Calculations on a vacancy of Ga in zinc-blende GaAs (F-43m) (charge -2, spin 1/2, about C3v symmetry, nucleus: Ga with 4 As at 2.45 to 2.48 Å, 2.45 Å from the atom with the most spin, mean of 3 alike) with r²SCAN on HSE06 geometries (remark: sensitive to the k-mesh; the isotropic part lacks core polarization; in a test radical the isotropic part was over 25% off the all-electron value) yield a gallium-69 contact hyperfine constant of -27.3 MHz and a Ga-69 dipolar hyperfine constant A_dip (A∥ = A_iso + 2A_dip) of 4.00 MHz.
Calculations on a Zn substitutional on Ga in monoclinic gallia (charge 0, spin 1/2, on the Ga site with 4 O at a mean 1.84 Å, about Cs symmetry, nucleus: Ga with 6 O at 1.92 to 2.08 Å, 2.05 Å from the atom with the most spin, mean of 2 alike) with r²SCAN on HSE06 geometries (remark: the isotropic part lacks core polarization; in a test radical the isotropic part was over 25% off the all-electron value) yield a gallium-69 contact hyperfine constant of -51.0 MHz and a Ga-69 dipolar hyperfine constant A_dip (A∥ = A_iso + 2A_dip) of -0.90 MHz.